Calculated properties

| Formula | Space group | System | Theory | Remark | Result |
|---|---|---|---|---|---|
| Ag | Fm-3m | P on Ag's site at the coherent twin boundary on (111) | PBEsol on rescaled r2SCAN geometries (VASP) | not checked against measurements | segregation energy at the site closest to the fault plane (negative = bound) -0.040 eV |
| Al4Sb3As | P-43m | Te on Sb's site, an ordered alloy | r2SCAN+rVV10 with HSE06 band edges | this method missed its lab check | highest thermodynamically stable charge state 1 e; lowest stable defect charge state 0.00 e |
| hexagonal Os | No. 194 | N at a vacancy trap site, equilibrium vacancies, 1 bar N2, compound formation excluded | r2SCAN+rVV10 on rescaled r2SCAN geometries | not checked against measurements | log10 of the nitrogen solubility (atoms per host atom) at 100 °C -63.8; log10 of the nitrogen solubility (atoms per host atom) at 400 °C -37.2; log10 of the nitrogen solubility (atoms per host atom) at 800 °C -24.9 |
| hexagonal La2O3 | - | Y(La)–V(O) complex, charge state -1, total spin 1/2, O site with CN = 6 (avg. O–La 2.73 Å), point group ≈ C1 | PBEsol on HSE06 geometries | this charge is never the stable one; the defect's images may have set the spin's place | total spin population on the La atoms 0.49 electrons; total spin population on the O atoms 0.44 electrons; total spin population on the Y atoms 0.07 electrons |
| low-density amorphous InGaZnO4 (5.53 g/cm³) | - | O atom (neighbours Zn at 1.87 Å (which has 4 O), In at 2.03 Å (4 O), In at 2.08 Å (5 O)), undefected host, quenched structure no. 6, broadening width 1 eV, energies corrected to reproduce the experimental peak in ZnO | r2SCAN with half a core hole | such values missed their lab check; a learned potential made the glass | O K-edge absorption onset at a cross section of 0.25 Mb 531.44 eV; center of mass of the O K-edge XAS spectrum between 528 and 548 eV 538.66 eV; E_peak (O K-edge XAS, peak 1 of 4) 533.4 eV; energy of the 2nd of 4 peaks in the O K-edge XANES 535.5 eV; O K-edge XAS peak energy E_peak (3rd of 4) 537.6 eV; X-ray absorption peak energy E_p (O K edge, 4th of 4 peaks) 543.5 eV |
| hydroxylated bixbyite In2O3(111) surface with a bridging OH density of 3.4 nm⁻² | - | reaction O-H* + (O)2InMe* → (O)3In* + CH4 (later ligand exchange; following O-H* + InMe3 → O-InMe2* + CH4 and then O-H* + O-InMe2* → (O)2InMe* + CH4; the grafted In is bonded to three O of the surface), periodic surface cell, 1.78 nm² | r2SCAN+rVV10 | not checked against measurements; charge probably enters the slab's conduction band, so it's sensitive to the k-mesh and method; may be largely strain | desorption energy of the gaseous product 0.24 eV |
| α-Al2O3 | No. 167 | Si(Al)–Zr(Al) complex, charge 0, atom: Zr with 6 O at 2.04 to 2.18 Å and 1 Si at 2.52 Å, part of the defect | r2SCAN | - | ground-state q_Bader(Zr) 2.38 e |
| CH3OH* → CH3O* + H* on Rh(211) precovered with 5.6 Cl/nm² | - | cell cross-section 1.07 nm^2 | r2SCAN+rVV10//rev-vdW-DF2 | the same calculation in rev-vdW-DF2 missed its lab check on clean surfaces' barriers; the slab's lower magnetic state isn't used | E_TS − E_IS, with the adsorbed reactant as initial state 1.01 eV; E_a,rev (from separately adsorbed products) 0.67 eV; ΔΔE_TS (covered − clean, each vs. gas phase) 0.52 eV |
| vapor-phase conversion of Ir(CH3)3F3 and Al(CH3)3 into Ir(CH3)4F2 and Al(CH3)2F by exchange of ligands | - | - | PBE0-D3(BJ)//ωB97X-D3(BJ) | not checked against measurements; strong spin-orbit coupling is left out | ΔH_rxn at 298 K -155.7 kJ mol⁻¹ |
| Si0.5Ge0.5(100)-2×1 passivated with one chlorine atom per dimer atom | - | one impact of a neutral 35 eV Ar atom, θ_i = 0°, aim point 0.1 Å off the centre of the largest gap between the top atoms, impact parameters 1.85 Å to Ge (1.2 Å below the top) and 0.23 Å to Ge (2.5 Å below the top), T = 0 K, depth zero at the host's topmost atom and positive inward | r2SCAN molecular dynamics | one trajectory, not a mean | projectile kinetic energy E_k at time 31.3 fs 33.78 eV; projectile kinetic energy E_k at time 36.4 fs 31.28 eV; projectile kinetic energy E_k at time 48.8 fs 5.03 eV; projectile kinetic energy E_k at time 51.6 fs 0.38 eV; projectile kinetic energy E_k at time 108.8 fs 2.89 eV; projectile kinetic energy E_k at time 180.2 fs 2.75 eV |
| β-Si3N4 | - | Hf(Si)–Mg(Si) complex, overall spin moment 1 μB when the defect charge is +1, 0 μB when it is 0, metastable arrangement when it is 0 | HSE06 | from an extrapolated curve; such values missed their lab check | ΔE_rel at q = +1, initial geometry q = 0 0.64 eV; S_HR in charge state +1, from the geometry of charge state 0 10 |
| α-cristobalite SiO2(101) with 4.9 single silanols per nm² | - | O atom (in C4H10AlO3; bonded to O and Al; accepting an H bond from O) of the adsorbed product of the step O-AlEt2* + O3 → O-AlEt(OOOEt)* (earlier: AlEt3 monomer binds at O-H and loses Et as C2H6), coverage 0.61 per nm² | PBEsol ΔSCF on r2SCAN+rVV10 geometries | not checked against measurements; the product may have lower forms | O 1s core-level shift (CLS) from O bonded to O in the free O3 molecule -4.14 eV |
| AlN(0001), with OH on three in four of the top Al atoms and H2O on the rest | - | etch step *Al + *OH + HI(g) → *Al-I + H2O(g) (HI turning OH into H2O), 1.00 nm² cell | r2SCAN+rVV10 | not checked against measurements; other bonds change too; the polar slab has an unscreened field; the surface is metastable, as it has a lower form | energy of the separated products relative to the separated reactants -0.06 eV |
| reaction Al(CH3CH(CH2)CH3)3* → Al(CH3CH(CH2)CH3)2* + CH3CH(CH2)CH3* on Al-terminated RuAl(100) precovered with 1.9 CH3CH(CH2)CH3 per nm² | - | cell cross-section 1.61 nm^2 | optB88-vdW//rev-vdW-DF2 | the same calculation in rev-vdW-DF2 missed its lab check on clean surfaces' barriers | E_TS − E_IS, with the adsorbed reactant as initial state 0.73 eV |
| gas-phase oxidative addition Ru(cymene) + PH3 → RuH(cymene)(PH2) | - | cymene: p-cymene | PBE0-D3(BJ)//ωB97X-D3(BJ) (ωB97X-V for some structures) | the same calculation in ωB97M-V missed its lab check on transition metals' reaction enthalpies | ΔH_rxn at 298 K -231.0 kJ mol⁻¹ |
| hexagonal Pd2Si | No. 189 | vacancy-mediated Os diffusion, substituting for Pd, as a complex with a vacant Pd site | r2SCAN | not checked against measurements | solute–vacancy binding energy (positive = attractive) 0.15 eV |